Calculated properties

* AlN, N-on-Al antisite (NAl), charge -3, spin 1/2, about C1 symmetry, nucleus: Al with 4 N at 1.81 to 1.90 Å, 2.89 Å from the atom with the most spin: HSE (remark: the isotropic part lacks core polarization) isotropic ²⁷Al hyperfine coupling a -18.0 MHz, axial ²⁷Al hyperfine coupling b (A∥ = a + 2b) 1.11 MHz
* alpha-Al2O3 [R-3c], Ge on Al's site, charge -2, spin 1/2, about C3 symmetry, nucleus: Al with 6 O at 1.84 to 2.00 Å, 4.52 Å from the atom with the most spin, mean of 3 alike: DD-PBE0 on HSE06 geometries (remark: this charge is never the stable one; the isotropic part lacks core polarization) isotropic ²⁷Al hyperfine coupling a 5.38 MHz, axial ²⁷Al hyperfine coupling b (A∥ = a + 2b) 0.56 MHz